InGaAl2P4 (P-42m)
functional: OFR2
energy of formation: -0.5 eV/atom

HfPdCuSn (F-43m)
functional: DFT-PBEsol
energy of formation: -0.5 eV/atom

Au2SnGeAs2 (P1)
functional: DFT-r2SCAN
energy of formation: -0.1 eV/atom

TaNb2WO6 (R3)
functional: DFT-HSE06
energy of formation: -1.9 eV/atom

SnIn4Se7 (P-3m1)
functional: DFT-r2SCAN
remark: doubtful: it includes the strain energy of another functional's geometry
energy of formation: -0.6 eV/atom

HfZn3Ga3 (R-3m)
functional: DFT-r2SCAN
energy of formation: -0.2 eV/atom

Zr6BSi2 (P-62m)
functional: DFT-r2SCAN
energy of formation: -0.7 eV/atom

CuZr2N (R3m)
functional: vdW-DF2
energy of formation: -0.8 eV/atom

Cs2GeCl5I (I4mm)
functional: optB88-vdW
remark: doubtful: it includes the strain energy of another functional's geometry
energy of formation: -1.6 eV/atom

MgCdZn2Se4 (Pmm2)
functional: PET-OMat-S (machine-learned potential)
energy of formation: -0.8 eV/atom

TaNbN (P31m)
functional: r2SCAN-L
energy of formation: -1.0 eV/atom

Mn3FeB4 (Pm)
functional: DFT-HSE06
remark: doubtful
energy of formation: -0.1 eV/atom